Calculated properties

Calculations on ordered Hf<sub>0.5</sub>Zr<sub>0.5</sub>B<sub>2</sub>(11-20) surface (P6/mmm, no. 191) (9.4 Å film) with BEEF-vdW (remark: doubtful: it includes the strain energy of another functional's geometry) yield a surface energy of 3.72 J/m².

Calculations on Y substituting for Sr in Sr2AuBiO6 (C2/m) (1 in 10) with r2SCAN+rVV10 yield a theoretical widest gap near the Fermi level of 1.564 eV and a theoretical gap between filled and empty levels of 0.000 eV.

Calculations on a slab cut parallel to the (001) plane of TiGa<sub>2</sub> (about 12 Å thick) with PBEsol+DMFT yield a largest lasting moment of a d shell in the paramagnet of 0.163 μB, a largest instantaneous moment of a d shell of 1.654 μB and a mass enhancement of the quasiparticles of 1.169.

With r2SCAN meta-GGA, we obtain for substitutional As on the Se site in ordered Hg<sub>0.75</sub>Zn<sub>0.25</sub>S<sub>0.5</sub>Se<sub>0.5</sub> (Pmm2, no. 25) (1 in 8) a lattice constant a of 4.123 Å, a lattice constant b of 8.377 Å, a lattice constant c of 5.976 Å, a mean distance from the doped site to its 4 nearest neighbours of 2.504 Å and a change in volume per atom of -0.370 %.

Calculations on CaNiPN(100) surface (P4/nmm, no. 129) (5.4 Å film) with HSE06 hybrid DFT yield a theoretical band gap of 0.00 eV.

With HSE06 hybrid DFT, we obtain for substitutional As on the Se site (site 1 of 6) in ordered Cd<sub>0.5</sub>Zn<sub>0.5</sub>Se<sub>0.75</sub>Te<sub>0.25</sub> (Cm, no. 8) (1 in 12) a theoretical widest gap near the Fermi level of 1.211 eV and a theoretical gap between filled and empty levels of 0.000 eV.

Calculations on ScZnIn<sub>2</sub>(001) surface (Cmcm, no. 63) (9.9 Å film) with r2SCAN meta-GGA yield a density of states within about 0.2 eV of the Fermi level of 0.693 states/eV per atom.

With SevenNet-0 (machine-learned potential), we obtain for TiPtO<sub>4</sub> (I4<sub>1</sub>md, no. 109) a shear modulus (Hill average) of 61.15 GPa, a Young's modulus (Hill average) of 166.9 GPa, an elastic constant C11 of 373.1 GPa, an elastic constant C12 of 53.12 GPa, an elastic constant C13 of 169.8 GPa and an elastic constant C33 of 330.2 GPa.

Calculations on substitutional Zr on the Ti site in LaTi<sub>2</sub>Zn<sub>9</sub> (R-3m, no. 166) (25% Zr) with DFT (PBEsol) yield a density of states within about 0.4 eV of the Fermi level of 0.592 states/eV per atom, a spin polarisation near the Fermi level of -11.32 %, a net spin moment of the cell of 4.3 μB and a largest spin moment on one atom of 1.004 μB.

With r2SCAN+rVV10, we obtain for Ga<sub>12</sub>Al<sub>9</sub>Ge<sub>2</sub>P<sub>19</sub> (P3, no. 143) (far pair) (remark: doubtful: it includes the strain energy of another functional's geometry) an interaction energy of the pair (negative for attraction) of -0.127 eV.

Calculations on CaPdGa<sub>2</sub>Si (C2, no. 5) with r2SCAN meta-GGA (remark: doubtful: two programs disagree under PBEsol) yield a lattice constant b of 10.66 Å.

With MACE-MPA-0 (machine-learned potential), we obtain for Sc<sub>2</sub>NiIn(110) surface (P4/mmm, no. 123) (6.7 Å film) a surface energy of 1.03 J/m².